At the MACE-MPA-0 (machine-learned potential) level, CsO4Rb2Tc [I-42m] (remark: without LO-TO splitting) shows a highest Γ-point phonon frequency of 726 cm-1.
At the rSCAN level, WC-type BRu (at p = 1.5 GPa) shows a volume per atom of 10 Å3/atom.
According to r2SCAN+SOC, Nb2VNi [Ama2] (-0.8% uniaxial strain along [010]) has a computed energy gap of 0.0 eV.
At the PET-MAD-S 1.6 (machine-learned potential) level, C2Hf2NV [Imm2] (remark: without LO-TO splitting) shows a highest Γ-point phonon frequency of 676 cm-1.
At the rVV10 level, ordered GeS0.5Se0.5 [R3m] shows a C33 of 31.40 GPa, a C44 of 10.04 GPa and a ν_VRH of 0.330.
According to PBEsol, CoFe14In [Cmmm] has a ΔEf of 0.1 eV/atom.
At the PET-OMat-S (machine-learned potential) level, Fe4Ni3Pt [C2] shows a bulk modulus B0 of 163 GPa.
According to PBEsol, C2N3Ti5 [Immm] (+1.5% biaxial strain parallel to (001)) has a density of electronic states g(E) within roughly 0.2 eV on either side of the Fermi level of 0.351 states/eV per atom, a ΔE vs. the undeformed cell of 8.120 meV/atom and a mean in-plane normal stress in the tension-positive convention of 8.981 GPa.
According to r2SCAN+SOC, Fe2Ge3Nb2Sc2Si [Cm] (-0.75% biaxial strain parallel to (100)) has a density of electronic states g(E) within roughly 0.2 eV on either side of the Fermi level of 0.639 states/eV per atom.
According to PBEsol, Hf4Mn [Ibam] (-1% biaxial strain in the (001) plane) has a volume per atom of 19 Å3/atom.
At the r2SCAN level, Al2BInP4 [Cm] shows a volume per atom of 19 Å3/atom.
At the SevenNet-l3i5 (machine-learned potential) level, Cu2HgS4Ti [I-42m] (uniaxially strained by +0.75% along [100]) shows a volume per atom of 21 Å3/atom.